Simulation summary

Within DFT (r2SCAN), tetragonal La₂Pt₄ZnSi₃ (P4̄m2, #115) is found to have a states at the Fermi level per eV per atom of its element (La 5d) of 0.73, a states at the Fermi level per eV per atom of its element (La 4f) of 0.077, a states at the Fermi level per eV per atom of its element (Pt 5d) of 0.30, a states at the Fermi level per eV per atom of its element (Zn 3d) of 0.012 and a states at the Fermi level per eV per atom of its element (Si 3p) of 0.39.
triclinic C₂₄H₂₄N₂O₈ (P1̄, #2) was studied in r2SCAN+rVV10, where its elastic constant (C24) equals -3.7 GPa, its elastic constant (C25) equals -0.4 GPa, its elastic constant (C26) equals 0.5 GPa, its elastic constant (C34) equals 4.0 GPa, its elastic constant (C35) equals -2.9 GPa and its elastic constant (C36) equals -1.5 GPa.